* MnRu2Sn (space group Fm-3m), (110) surface, 6.5 Å film: GGA-PBEsol (remark: not the ground state) surface formation energy 2.07 J/m^2